Calculated properties

Formula, System, Functional, Remark, Result
dissociation of Al(N(CH3)2)Br* into Al(N(CH3)2)* and Br* on Al/Sc-terminated Al3Sc(111), -, harmonic transition-state theory on optB88-vdW//rev-vdW-DF2, the same calculation in rev-vdW-DF2 missed its lab check on barriers, "log10 kf(200 °C) in s⁻¹ 9.6; log10 kf(300 °C) in s⁻¹ 10.3; log10 kf(400 °C) in s⁻¹ 10.9; log10(k_rev/s⁻¹) at 300 °C, per site at unit coverages 11.1"
AlH(CH3)2* dissociation to AlH(CH3)* and CH3* on Al–Ni-terminated NiAl(110) with an adlayer of 12.8 Al atoms nm⁻², 0.94 nm² cell, harmonic transition-state theory on r2SCAN+rVV10//rev-vdW-DF2, the same calculation in rev-vdW-DF2 missed its lab check on clean surfaces' barriers; the surface itself rearranges, log10 kf(200 °C) in s⁻¹ 9.4; log10 kf(300 °C) in s⁻¹ 10.0; log10 kf(400 °C) in s⁻¹ 10.4; log10 of the reactive sticking coefficient at 300 °C 0.0
reaction Ir(EtCp)(chd)* + H* → Ir(chd)* + EtCpH* on Ir(111), "EtCpH: 1-ethylcyclopentadiene, chd: 1,3-cyclohexadiene", harmonic transition-state theory on r2SCAN+rVV10//rev-vdW-DF2, "the same calculation in rev-vdW-DF2 missed its lab check on barriers; the path may rise further; only an estimate, as no saddle converged", "log10 of the site-normalized forward rate constant in s⁻¹ at unit coverages, 200 °C -2.4; log10 of the site-normalized forward rate constant in s⁻¹ at unit coverages, 300 °C 0.3; log10 of the site-normalized forward rate constant in s⁻¹ at unit coverages, 400 °C 2.3; log10(k_rev/s⁻¹) at 300 °C, per site at unit coverages -21.6"
the reaction MoO2F2* + Al* → MoO2F* + AlF* on Mo(110), -, harmonic transition-state theory on r2SCAN+rVV10//rev-vdW-DF2, the same calculation in rev-vdW-DF2 missed its lab check on barriers, "log10 of the site-normalized forward rate constant in s⁻¹ at unit coverages, 200 °C 11.4; log10 of the site-normalized forward rate constant in s⁻¹ at unit coverages, 300 °C 11.6; log10 of the site-normalized forward rate constant in s⁻¹ at unit coverages, 400 °C 11.7; log10(k_rev/s⁻¹) at 300 °C, per site at unit coverages 1.7"
Mo(NH)F4* → Mo(NH)F3* + F* on the Mo/N-terminated β-Mo2N(001) surface, -, harmonic transition-state theory on RPBE//rev-vdW-DF2, -, "log10 kf(200 °C) in s⁻¹ 7.5; log10 kf(300 °C) in s⁻¹ 8.5; log10 kf(400 °C) in s⁻¹ 9.2; log10(k_rev/s⁻¹) at 300 °C, per site at unit coverages 5.0"
I abstraction from SiI2OC(CH3)(CHC(CH3)(O))* by the Ru/Si-terminated CsCl-type RuSi(110) surface to give SiIOC(CH3)(CHC(CH3)(O))* and I*, -, harmonic transition-state theory on rev-vdW-DF2, this method missed its lab check on barriers, "log10 kf(200 °C) in s⁻¹ 9.8; log10 kf(300 °C) in s⁻¹ 10.1; log10 kf(400 °C) in s⁻¹ 10.3; log10(k_rev/s⁻¹) at 300 °C, per site at unit coverages 8.6"
surface reaction between CoCl2* and Si(CH3)3* giving CoCl* and SiCl(CH3)3* on cobalt (0001), -, harmonic transition-state theory on optB88-vdW//rev-vdW-DF2, "the same calculation in rev-vdW-DF2 missed its lab check on barriers; the saddle is only one stage's, and another may be higher; DFT didn't follow the whole path", "log10 of the site-normalized forward rate constant in s⁻¹ at unit coverages, 200 °C -3.0; log10 of the site-normalized forward rate constant in s⁻¹ at unit coverages, 300 °C -0.4; log10 of the site-normalized forward rate constant in s⁻¹ at unit coverages, 400 °C 1.5; log10(k_rev/s⁻¹) at 300 °C, per site at unit coverages 5.7"
the reaction SiFI2* → SiFI* + I* on Si-terminated NiSi2(111), -, harmonic transition-state theory on RPBE//rev-vdW-DF2, -, "log10 kf(200 °C) in s⁻¹ 4.8; log10 kf(300 °C) in s⁻¹ 6.2; log10 kf(400 °C) in s⁻¹ 7.1; log10(k_rev/s⁻¹) at 300 °C, per site at unit coverages 5.2"
fragmentation of adsorbed Al(C2H5)3I into Al(C2H5)2I and C2H5 adspecies on Al-terminated Al3Ti(110), -, harmonic transition-state theory on rev-vdW-DF2, this method missed its lab check on barriers; the saddle is mainly another motion than the bond's breaking, "log10 kf(200 °C) in s⁻¹ 9.5; log10 kf(300 °C) in s⁻¹ 10.2; log10 kf(400 °C) in s⁻¹ 10.6; log10(k_rev/s⁻¹) at 300 °C, per site at unit coverages 6.8"
"O atom transfer from adsorbed CH3O to the Al-terminated RuAl(100) surface, leaving CH3*", -, harmonic transition-state theory on rev-vdW-DF2, this method missed its lab check on barriers, "log10 kf(200 °C) in s⁻¹ -3.5; log10 kf(300 °C) in s⁻¹ -0.3; log10 kf(400 °C) in s⁻¹ 1.8; log10(k_rev/s⁻¹) at 300 °C, per site at unit coverages -7.7"
reaction CH3C(CH2)CHC(CH3)CH2O* → dmpd* + O* on Ru(0001), "dmpd: 2,4-dimethylpentadienyl", harmonic transition-state theory on rev-vdW-DF2, this method missed its lab check on barriers, "log10 kf(200 °C) in s⁻¹ 6.6; log10 kf(300 °C) in s⁻¹ 7.9; log10 kf(400 °C) in s⁻¹ 8.8; log10(k_rev/s⁻¹) at 300 °C, per site at unit coverages -3.4"
"WSi2(112) surface reaction cyclo[CCCHCHCHCH]* → cyclo[CCCCHCHCH]* + H* (tetragonal crystal structure, silicon termination)", -, harmonic transition-state theory on optB88-vdW//rev-vdW-DF2, the same calculation in rev-vdW-DF2 missed its lab check on barriers; a much lower path may exist, "log10 kf(200 °C) in s⁻¹ -2.1; log10 kf(300 °C) in s⁻¹ 0.4; log10 kf(400 °C) in s⁻¹ 2.2; log10(k_rev/s⁻¹) at 300 °C, per site at unit coverages -2.6"
CH2CCHCCH* → CH2CCHCC* + H* on Al/Rh-terminated RhAl(110), -, harmonic transition-state theory on r2SCAN+rVV10//rev-vdW-DF2, the same calculation in rev-vdW-DF2 missed its lab check on barriers, "log10 kf(200 °C) in s⁻¹ 1.3; log10 kf(300 °C) in s⁻¹ 3.4; log10 kf(400 °C) in s⁻¹ 4.9; log10(k_rev/s⁻¹) at 300 °C, per site at unit coverages 6.9; log10 of the reactive sticking coefficient at 300 °C 0.0"
dissociation of CH2CCH* into CHCCH* and H* on N-terminated ε-TaN(10-11), -, harmonic transition-state theory on optB88-vdW//rev-vdW-DF2, the same calculation in rev-vdW-DF2 missed its lab check on barriers, "log10 kf(200 °C) in s⁻¹ -3.3; log10 kf(300 °C) in s⁻¹ -0.4; log10 kf(400 °C) in s⁻¹ 1.8; log10(k_rev/s⁻¹) at 300 °C, per site at unit coverages 1.7"
fragmentation of adsorbed CH2OH into CH2 and OH adspecies on Si-terminated NbSi2(10-12), -, harmonic transition-state theory on rev-vdW-DF2, this method missed its lab check on barriers, "log10 kf(200 °C) in s⁻¹ 5.7; log10 kf(300 °C) in s⁻¹ 7.1; log10 kf(400 °C) in s⁻¹ 8.0; log10(k_rev/s⁻¹) at 300 °C, per site at unit coverages -6.3"
the reaction cyclo[CH2CH2CH2CH2CH2CH2]* → cyclo[CH2CH2CH2CH2CH2CH]* + H* on Si-terminated Mo3Si(110), -, harmonic transition-state theory on optB88-vdW//rev-vdW-DF2, "the same calculation in rev-vdW-DF2 missed its lab check on barriers; the barrier may be too low, as DFT didn't follow the whole path", "log10 kf(200 °C) in s⁻¹ -0.5; log10 kf(300 °C) in s⁻¹ 1.7; log10 kf(400 °C) in s⁻¹ 3.3; log10(k_rev/s⁻¹) at 300 °C, per site at unit coverages 4.6; log10 of the reactive sticking coefficient at 300 °C -8.6"